First-principles data

Within PBE, the (011) surface of Sr2Pt2Cd (Immm) is found to have a vacuum work function of 3.27 eV. The (11-22) surface of BaAg2 (P6/mmm) was studied in r2SCAN, where its vacuum work function equals 2.65 eV. The (11-20) facet of Hf3Cu3Sn3Sb (R3c, #161) was studied in r2SCAN, where its vacuum work function equals 4.57 eV. Within r2SCAN+rVV10, the (100) facet of TiNiSi-type LaPtSn is found to have a vacuum work function of 2.51 eV. The (010) facet of CaSc4Ga5 (Cmcm, #63) was studied in PBE, where its vacuum work function equals 2.49 eV. Within r2SCAN, the (001) facet of AcTcSi (P4/nmm, #129) is found to have a vacuum work function of 2.24 eV. Within r2SCAN, the (301) facet of IrPtSi (Pnma, #62) is found to have a vacuum work function of 5.08 eV. Within PBE, the (10-12) surface of BaZnSi (P63/mmc) is found to have a vacuum work function of 2.96 eV. The (001) facet of BaIr2P2 (I4/mmm, #139) was studied in PBE, where its vacuum work function equals 1.61 eV. The (110) facet of fcc lead was studied in r2SCAN, where its vacuum work function equals 3.62 eV. Experimentally, Pb (Fm-3m) has a work function of 4 eV (photoelectric). Within PBE, the (112) facet of SrAg2Ge2 (I4/mmm, #139) is found to have a vacuum work function of 3.97 eV. The (0001) facet of TlZrTe2 (R-3m, #166) was studied in r2SCAN+rVV10, where its vacuum work function equals 2.97 eV. Within r2SCAN, the (131) surface of Nb3B3C (Cmcm) is found to have a vacuum work function of 4.09 eV. Within PBE, the (0001) surface of SrLa2Au3Si3 (P-6m2) is found to have a vacuum work function of 1.71 eV. Within r2SCAN, the (10-11) facet of Ba2SrPt2 (R-3, #148) is found to have a vacuum work function of 2.43 eV. Within r2SCAN, the (111) facet of orthorhombic ditungsten carbide is found to have a vacuum work function of 4.17 eV. Experimentally, W2C (phase not stated) has a work function of 4.58 eV (thermionic emission).